Computed values

Task: estimate the r2SCAN result for an O vacancy holding two H in amorphous InGaZnO4 of low density (5.53 g/cm³) (mean over sites) (remark: a learned potential made the glass; not checked against measurements).
Answer: minimum single-hop migration barrier of H among metal sites, q = 0 0.88 eV, minimum activation barrier for one-step recombination of two metal-bound H into H$_{2}$ at charge 0 1.41 eV and minimum elementary-step reaction barrier from two metal-coordinated H to one metal-coordinated H plus a hydroxyl (defect charge 0) 1.54 eV

Task: estimate the r2SCAN+rVV10 result for HBr/AlN(10$\bar{1}$0) (6.5 molecules nm⁻² adsorbed on the clean surface) (periodic surface cell, 0.93 nm² in area).
Answer: mean Bader charge before modification of surface N bonded to 1 H of the added atoms -2.42 e, final-state mean Bader charge of surface nitrogen bonded to 1 added H -2.11 e, average initial length of the N–Al back bonds left unbroken by the modification, for surface N atoms that bond to 1 added H 1.804 Å and average backbond length to Al after the modification for surface N bound to 1 of the added H (intact backbonds only) 1.875 Å

Q: What does harmonic transition-state theory on r2SCAN+rVV10//rev-vdW-DF2 give for dissociation of adsorbed C$_{2}$H$_{4}$ into 2 adsorbed CH$_{2}$ on the Si-terminated CoSi$_{2}$(111) surface (remark: the same calculation in rev-vdW-DF2 missed its lab check on barriers; the barrier may be too low, as DFT didn't follow the whole path)?
A: The 200 °C forward rate constant, log10(k/s⁻¹) is 5.8, the 300 °C forward rate constant, log10(k/s⁻¹) is 7.1, the 400 °C forward rate constant, log10(k/s⁻¹) is 8.0, the log10 of the reverse reaction rate per site in s⁻¹ at unit coverages and 300 °C is 6.1 and the log10 γ at 300 °C, γ = reaction probability per gas-surface collision is -0.8.

Task: estimate the r2SCAN+rVV10 result for the reaction Ru(dmbd)(CO)3 → C9H9O3Ru* + H* (by C-H scission; Ru(dmbd)(CO)3 = tricarbonyl(2,3-dimethylbutadiene)ruthenium) at a full inhibitor layer of (dimethylamino)trimethylsilane (bound by SiMe3(NMe2) → SiC5H14N* + ½ H2; 1.9 per nm²) on clean (0001) surface of ruthenium (1.57 nm² of surface per supercell) (remark: the inhibitors move aside, over an unknown barrier).
Answer: C–H distance between the reacting atoms in the transition state 1.60 Å, H–Ru distance between the reacting atoms in the transition state 2.20 Å and C–Ru distance between the reacting atoms in the transition state 2.52 Å

Q: What does rev-vdW-DF2 on r2SCAN+rVV10 geometries give for the reaction Si-O + NH3 → Si-NH2 + H-O of one molecule with one Si-O bond in normal-density amorphous SiO$_{2}$ generated by bond switching (representative scissile bond of 1.62 Å, attacked Si center 4-fold coordinated by O, departing O 2-fold by Si with a bond angle of 157°) (remark: not checked against measurements; the glass is a bond-switching model)?
A: The energy of the pre-reaction complex relative to the gas-phase molecule and the bare glass is -0.11 eV.

Q: What does r2SCAN on r2SCAN+rVV10 geometries give for one N2 molecule in amorphous Al2SiO5 (at one cell's lowest site, centred 2.49 Å from the nearest atom of the undisturbed glass, closest contact N to O 2.60 Å) (remark: not checked against measurements; a learned potential made the glass; bonds of the glass change; counted from a lower form of the glass)?
A: The solution energy (relative to the free gas, negative if bound) is 0.84 eV.

Task: estimate the PBEsol + Boltzmann transport result for S-adsorbed bcc Mo(100), 1 S atom per simulation cell (159 Å² surface supercell) (remark: the same calculation in r2SCAN missed its lab check; the bare face reconstructs in this cell).
Answer: fraction of drift momentum lost in surface scattering, 1 - p (0 if specular) 0.708, thickness-normalized surface resistivity contribution, Δρ·t per surface, thick film 8.68 μΩ cm nm, per-defect diffuse scattering cross section 13.7 Å² and Δ(ρd) at 1 defect/nm², relative to the clean surface 1.68 μΩ cm nm

Task: estimate the LAK result for LaCu$_{2}$ (space group P6/mmm) (remark: not checked against measurements).
Answer: areal ballistic conductance for transport normal to the (0001) plane 0.504 ×10¹⁵ S/m², areal ballistic conductance for transport normal to the (10$\bar{1}$0) plane 0.686 ×10¹⁵ S/m², areal ballistic conductance for transport normal to the (11$\bar{2}$0) plane 0.710 ×10¹⁵ S/m², areal ballistic conductance for transport normal to the (10$\bar{1}$1) plane 0.642 ×10¹⁵ S/m² and ⟨G/A⟩ in the ballistic limit, averaged over all plane normals 0.656 ×10¹⁵ S/m²

Task: estimate the r2SCAN result for off-center Cl on Si's site in LuSi (space group Cmcm).
Answer: relaxation volume in a 192-site supercell 8.4 Å^3, minimum interatomic distance between the defect atom and Lu 2.43 Å, displacement of the Cl defect atom from its site center 0.77 Å and Bader net charge of the chlorine atom forming the defect -0.99 e

Task: estimate the binary-encounter-Bethe (BEB) theory on Hartree-Fock orbitals with an ωB97M-V threshold result for gaseous MoF4(OH) (name: tetrafluoro(hydroxo)molybdenum) (remark: not checked against measurements; Hartree-Fock's electronic state may differ from DFT's).
Answer: total electron impact ionisation cross-section at 100 eV 8.53 Å², total electron impact ionisation cross-section at 200 eV 8.03 Å², total electron impact ionisation cross-section at 500 eV 5.40 Å² and total electron impact ionisation cross-section at 1000 eV 3.46 Å²

Task: estimate the RPBE//rev-vdW-DF2 result for the reaction Ti(C6H6)* → Ti* + C6H6* on Si-terminated C54-TiSi2(111) (remark: only an estimate, as no saddle converged).
Answer: forward activation barrier from the adsorbed reactant 1.18 eV

Task: estimate the PBE0-D3(BJ) result for gaseous Zr(NMe2)(OH)3.
Answer: permanent electric dipole moment 0.51 D, highest occupied molecular orbital eigenvalue, ε$_{HOMO}$ -6.15 eV, computed energy difference between the LUMO and the HOMO 5.75 eV, zero-point vibrational energy 310.1 kJ mol⁻¹, standard molar entropy S°_m(298 K) 464 J/(mol K) and harmonic frequency of the mode with the highest IR intensity 4010 1/cm

Q: What does a collision-limit estimate on PBE0-D3(BJ) give for the gas-phase reaction [Ti(OEt)4]2 → 2 Ti(OEt)4 (remark: not checked against measurements)?
A: The upper-bound log10 k(p→∞) at 200 °C, with k in s⁻¹ is 11.4.

Q: What does RPBE//rev-vdW-DF2 give for Cu(cod) adsorbed on Al-terminated θ-CuAl2(001) (cod: 1,5-cyclooctadiene) (remark: the same calculation in rev-vdW-DF2 missed its lab check)?
A: The formation energy E$_{f}$ with respect to solid copper and gaseous CH$_{4}$ and H$_{2}$ is 9.48 eV.

Q: What does detailed balance with unit sticking on rev-vdW-DF2 give for atomic Cl adsorbed on Si-terminated tetragonal WSi2(112) (remark: this method missed its lab check on binding energies)?
A: The log10 k$_{des}$ (s⁻¹) at 200 °C is -26.1, the log10 k$_{des}$ (s⁻¹) at 300 °C is -19.1 and the log10 k$_{des}$ (s⁻¹) at 400 °C is -14.2.

Q: What does r2SCAN+rVV10//rev-vdW-DF2 give for the reaction Ni(dmap)2* + H* → Ni(dmap)* + Hdmap* on Si-terminated NiSi2(111) (Hdmap: 1-dimethylamino-2-propanol, dmap: 1-dimethylamino-2-propoxide) (remark: the same calculation in rev-vdW-DF2 missed its lab check; the path may rise further; only an estimate, as no saddle converged)?
A: The E$_{act}$ vs. separately adsorbed reactants is 1.56 eV.

Task: estimate the ωB97M-V//ωB97X-D3(BJ) result for the gas-phase dissociative electron attachment e⁻ + MoO(NH2) → Mo(NH2) + O⁻ (remark: not checked against measurements; a structure keeps a stray imaginary mode).
Answer: E$_{th}$ (thermochemical, 0 K) 4.95 eV

Q: What does ωB97M-V//ωB97X-D3(BJ) give for the gas-phase dissociation ZrCp(OH)3 → Zr(OH)3 + Cp (remark: not checked against measurements)?
A: The bond cleavage energy at 0 K is 3.95 eV.

Q: What does r2SCAN give for an O atom (bonded to 3 In and 1 Ga at 1.97 to 2.22 Å) in indium gallium oxide (amorphous, 3 In per 1 Ga) (quenched structure 3, no defects) (remark: such values missed their lab check; a learned potential made the glass)?
A: The C_Q (e²qQ/h) of ¹⁷O is -2.90 MHz and the asymmetry parameter η of the electric field gradient tensor is 0.22.

Q: What does r2SCAN give for an O atom (bonded to 4 Zn; 2.81 Å from the defect) at an O vacancy holding one H (charge -1; as H on metal; the missing O was bonded to 2 Ga and 2 Zn; nearest metals Ga at 1.8 Å, Ga at 2.2 Å, Zn at 2.4 Å, Zn at 2.6 Å and Zn at 2.9 Å) in amorphous In-Ga-Zn oxide (In:Ga:Zn = 1:3:6) (remark: such values missed their lab check; a learned potential made the glass; metals trap two of the electrons, and in HSE06 such forms are almost never as stable as charge +1)?
A: The C_Q (e²qQ/h) of ¹⁷O is 2.87 MHz and the asymmetry parameter η of the electric field gradient tensor is 0.81.

Q: What does r2SCAN give for a freestanding (100) thin film (t = 0.73 nm) of RuSi (space group Pm$\bar{3}$m) (5 atomic layers thick, Si-terminated top and bottom, current in the [011] direction at 300 K) (remark: not checked against measurements; magnetic here, unlike the bulk, perhaps spuriously)?
A: The G$_{ball}$/W is 5.79 G₀/nm, the ballistic electrical conductance divided by cross-section area is 0.616 ×10¹⁵ S/m², the area-normalized ballistic conductance relative to bulk is 1.43, the σ/σ$_{bulk}$ (same constant τ) is 0.637 and the majority-spin fraction of the ballistic conductance is 44 %.

Task: estimate the scalar-relativistic PBE0 result for an isolated pair of neutral B and Cl atoms (lowest electronic state found, relative to the separate atoms) (remark: not checked against measurements).
Answer: interatomic potential at 0.7 Å 101.6 eV, interatomic potential at 0.8 Å 64.38 eV, interatomic potential at 0.9 Å 37.95 eV, interatomic potential at 1 Å 20.58 eV, interatomic potential at 1.1 Å 9.648 eV and interatomic potential at 1.2 Å 2.953 eV

Task: estimate the RPBE + transition-state theory with r2SCAN vibrations result for HfSi$_{2}$ (space group Cmcm) (ideal stoichiometry) (remark: the same calculation in r2SCAN missed its lab check on diffusion in compounds; a lower path may exist).
Answer: local Arrhenius slope −k$_{B}$ ∂ln D/∂(1/T) at 300 °C for net-transport, non-tracer D of Si along c 0.89 eV, log₁₀ of the c-axis Si diffusivity for net mass transport (not the tracer diffusivity) in cm²/s at 100 °C -15.1, log₁₀ of the c-axis Si diffusivity for net mass transport (not the tracer diffusivity) in cm²/s at 300 °C -10.9 and log₁₀ of the c-axis Si diffusivity for net mass transport (not the tracer diffusivity) in cm²/s at 400 °C -9.8

Q: What does r2SCAN give for a nitrogen dopant on an oxygen site (N$_{\mathrm{O}}$) in β-Ga$_{2}$O$_{3}$ (space group C2/m) (O site type: 3 × Ga at mean 1.87 Å, spin polarization 1 μB at q = 0 and 0 μB at q = -1, metastable minimum used for q = -1) (remark: the host also self-traps holes; such values missed their lab check)?
A: The luminescence band width at 0 K for capture of a hole by the defect with charge -1 is 0.53 eV.

Task: estimate the DD-r2SCAN result for a manganese dopant on a silicon site (Mn$_{\mathrm{Si}}$) in zinc blende SiGe (space group F$\bar{4}$3m) (alloy with ordered site occupancy, spin-only moment 2 μ_B at charge state +1, 3 μ_B at charge state 0) (remark: may be a broken-symmetry spin state).
Answer: mass-weighted displacement ΔQ between charge states +1 and 0 1.51 amu^½ Å and largest atom displacement on changing charge state, +1/0 0.06 Å

Task: estimate the DD-PBE0 on HSE06 geometries result for nickel on a lattice site (Ni$_{\mathrm{Si}}$) in Si (charge -1, spin 1/2, about Cs symmetry, nucleus: Si with 1 Ni at 2.27 Å and 3 Si at 2.35 to 2.39 Å, 2.27 Å from the atom with the most spin, mean of 2 alike) (remark: not the lowest state that a search found; the ground state is unsure; the isotropic part lacks core polarization).
Answer: ²⁹Si isotropic hf coupling (A$_{xx}$ + A$_{yy}$ + A$_{zz}$)/3 -106 MHz and A$_{dip}$(²⁹Si) (A∥ = A$_{iso}$ + 2A_dip) -12.3 MHz

Task: estimate the r2SCAN result for Sc on Si's site in β-Si3N4 (space group P63/m) (in its lowest form at each charge) (remark: not checked against measurements).
Answer: acceptor ionization energy (-/0) 0.16 eV, linear pressure coefficient of ε(0/-1) − E$_{VBM}$ 0 meV/GPa and pressure coefficient of E$_{C}$ − ε(0/-1) 15 meV/GPa

Task: estimate the rev-vdW-DF2 result for the surface reaction cyclo[C(CH$_{2}$CH$_{3}$)CH$_{2}$CH$_{2}$CH$_{2}$CH$_{2}$](ads) → cyclo[C(CH$_{2}$CH$_{3}$)CH$_{2}$CH$_{2}$CH$_{2}$CH](ads) + H(ads) on Ir(211) (remark: this method missed its lab check; the top lies below the separated reactants or products).
Answer: forward activation barrier from the adsorbed reactant -0.04 eV

Q: What does LAK on r2SCAN geometries give for an O atom (bonded to 1 In and 3 Zn; 3.29 Å from the defect) at interstitial H (charge -1; as H on metal; nearest metals Ga at 1.6 Å, Zn at 2.1 Å, In at 3.1 Å, Zn at 3.2 Å and In at 3.3 Å) in non-crystalline In–Ga–Zn oxide with [In]:[Ga]:[Zn] = 3:1:2 (remark: such values missed their lab check; a learned potential made the glass; usually not the lowest form at this charge; includes a lasting rearrangement of the glass)?
A: The C_Q (e²qQ/h) of ¹⁷O is -1.25 MHz.

Q: What does PBEsol + Kubo-Greenwood give for random substitution of silicon by phosphorus in NiSi (space group Pnma) (mean over directions with stationary atoms, defect-to-lattice-site ratio 12.0:100, or 24% of the silicon positions) (remark: not checked against measurements)?
A: The residual resistivity ρ$_{0}$ is 25.9 μΩ cm and the ratio of residual resistivity ρ$_{0}$ to defect content is 2.2 μΩ cm per % of sites.

Q: What does r2SCAN give for an O atom (bonded to 2 In, 1 Ga and 1 Zn; 3.87 Å from the defect) at interstitial H (charge -1; as a hydroxyl; nearest metals Zn at 2.4 Å, Zn at 2.5 Å, In at 2.6 Å, In at 2.6 Å and In at 2.7 Å) in amorphous In-Ga-Zn oxide (In:Ga:Zn = 2:1:3) (remark: such values missed their lab check; a learned potential made the glass; metals trap two of the electrons, and in HSE06 such forms are almost never as stable as charge +1; includes a lasting rearrangement of the glass)?
A: The C_Q (e²qQ/h) of ¹⁷O is -1.20 MHz and the asymmetry parameter η of the electric field gradient tensor is 0.55.

Q: What does transition-state theory on rev-vdW-DF2//r2SCAN+rVV10 give for the reaction AlMe3 → AlMe2* + Me* (AlMe3 = trimethylaluminium) at a full inhibitor layer of bis(dimethylamino)dimethylsilane (bound by SiMe2(NMe2)2 → SiC4H12N* + C2H6N*; 1.3 per nm²), less one molecule per cell, on clean (110) surface of tungsten (lateral cell area 1.48 nm², under 10 Pa of gas) (remark: not checked against measurements; from a constrained structure, not a true saddle; with estimated vibrations)?
A: The log10 of the rate constant from the adsorbed state in s⁻¹ at 250 °C is 10.6.